First-principles data

Cu on Si's site in HfSiO4 (I41/amd) was studied in r2SCAN with HSE06 band edges (remark: such peaks were too low in GaN; this method missed its lab check on levels), where its free-to-bound emission peak (radiative electron capture, initial q = -1) equals 3.12 eV. Within r2SCAN+rVV10 with HSE06 band edges, a Sb dopant on a Mg site in ordered Mg0.5Zn0.5Se (#115) (alloy with ordered site occupancies) (remark: such peaks were too low in GaN) is found to have a luminescence peak if a centre of charge 0 captures a hole radiatively of 1.32 eV. A Pt dopant on a Zr site in ordered Hf0.5Zr0.5O2 (#4) (alloy with ordered site occupancies) was studied in r2SCAN with HSE06 band edges (remark: such peaks were too low in GaN), where its free-to-bound emission peak (radiative electron capture, initial q = 0) equals 1.26 eV. Within r2SCAN+rVV10 with HSE06 band edges, an Au interstitial in monoclinic arsenic(III) selenide (remark: a lower state may be missing; such peaks were too low in GaN) is found to have a luminescence peak if a centre of charge -1 captures a hole radiatively of 0.68 eV.